Simulation summary

2H-WSSe in P63mc, sheet, 1 layer
functional: vdW-DF-cx
cleavage energy: 0.43 J/m2

Ge4SSeTe2 in Pm, sheet, 1 layer
functional: rev-vdW-DF2
remark: doubtful
cleavage energy: 0.45 J/m2